Within DFT (r2SCAN), tetragonal Al2Co2RhRuTa2 (P-4m2, no. 115) is found to have a net magnetic moment μ of 0.38 μ_B/atom.
hexagonal Fe3GaTa2 (P6_3/mmc, no. 194) was studied in r2SCAN+rVV10, where its net magnetic moment μ equals 0.87 μ_B/atom.